Calculated properties

- NiIr₅Ga₆ intermetallic (space group P2/m): DFT-r2SCAN density of states at the Fermi energy 0.29 per eV per atom
- TiPd₁₄Ag intermetallic (space group P4/mmm): DFT-r2SCAN density of states at the Fermi energy 1.04 per eV per atom
- palladium platinum germanide Pd₃PtGe₂ (space group Ibam): DFT-r2SCAN density of states at the Fermi energy 0.18 per eV per atom
- Yb₃Pd intermetallic (space group Pnma): DFT-r2SCAN density of states at the Fermi energy 0.89 per eV per atom
- calcium scandium antimonide CaSc₄Sb₅ (space group Immm): r2SCAN+rVV10 density of states at the Fermi energy 0.22 per eV per atom
- Y₃Mg₉Ag₂ intermetallic (space group Immm): DFT-r2SCAN density of states at the Fermi energy 0.65 per eV per atom
- Ca₂MgRh₄Ga₃ intermetallic (space group P4̄m2): DFT-r2SCAN density of states at the Fermi energy 0.30 per eV per atom
- Sr₂Pt₄As₂P (space group I4̄m2): DFT-r2SCAN density of states at the Fermi energy 0.63 per eV per atom
- Y₄Te₃S (space group Cmmm): r2SCAN+rVV10 density of states at the Fermi energy 0.37 per eV per atom
- Mn₂Zn intermetallic (space group Cmcm): DFT-r2SCAN density of states at the Fermi energy 0.56 per eV per atom
- scandium rhenium oxide ScRe₂O₆ (space group P2₁/c): DFT-r2SCAN density of states at the Fermi energy 0.33 per eV per atom
- Ce6WO12 (space group R-3): r2SCAN+U density of states at the Fermi energy 0.96 per eV per atom
- Sr₂Pd₄AuGa₃ intermetallic (space group P4̄m2): DFT-r2SCAN density of states at the Fermi energy 0.46 per eV per atom
- Ti2GeSi (space group P21/m): DFT-r2SCAN density of states at the Fermi energy 0.24 per eV per atom
- Zr₆InSn intermetallic (space group P6̄m2): DFT-r2SCAN density of states at the Fermi energy 0.55 per eV per atom
- RhPdBi₆ intermetallic (space group C2/m): r2SCAN+rVV10 density of states at the Fermi energy 0.41 per eV per atom
- Y₂MnGa₁₀ intermetallic (space group I4/mmm): DFT-r2SCAN density of states at the Fermi energy 0.26 per eV per atom
- Ni₂PdAl₂ intermetallic (space group P4/mbm): DFT-r2SCAN density of states at the Fermi energy 0.39 per eV per atom
- zirconium nickel nitride Zr₂NiN (space group Cmcm): DFT-r2SCAN density of states at the Fermi energy 0.67 per eV per atom
- terbium silver silicide TbAg₂Si₂ (space group I4/mmm): DFT-r2SCAN density of states at the Fermi energy 0.19 per eV per atom
- CeNiGe2 (space group Cmcm): DFT-r2SCAN density of states at the Fermi energy 0.71 per eV per atom
- bismuth indium ruthenium oxide BiInRuO₆ (space group P3̄1c): DFT-r2SCAN density of states at the Fermi energy 0.18 per eV per atom
- barium palladium phosphide Ba₃PdP₄ (space group Immm): r2SCAN+rVV10 density of states at the Fermi energy 0.24 per eV per atom
- Ca₄PtCu₃ intermetallic (space group Pmm2): DFT-r2SCAN density of states at the Fermi energy 0.39 per eV per atom
- lead nickel uranium sulfide Pb₂NiUS₅ (space group Cmc2₁): DFT-r2SCAN density of states at the Fermi energy 0.39 per eV per atom
- ZrNiCuAl intermetallic (space group P6₃mc): DFT-r2SCAN density of states at the Fermi energy 0.52 per eV per atom
- Ag₉Zn₂Ga intermetallic (space group P4/mmm): DFT-r2SCAN density of states at the Fermi energy 0.28 per eV per atom
- Ca₅ScIn₆ intermetallic (space group Immm): DFT-r2SCAN density of states at the Fermi energy 0.45 per eV per atom
- Ni5As (space group C2/m): DFT-r2SCAN density of states at the Fermi energy 0.99 per eV per atom
- gold tin bismuth antimonide Au₄Sn₂BiSb (space group I4/mmm): DFT-r2SCAN density of states at the Fermi energy 0.46 per eV per atom
- Ti₃Zn₂Al₄ intermetallic (space group C2/m): DFT-r2SCAN density of states at the Fermi energy 0.39 per eV per atom
- MgCuBi intermetallic (space group P6₃mc): DFT-r2SCAN density of states at the Fermi energy 0.18 per eV per atom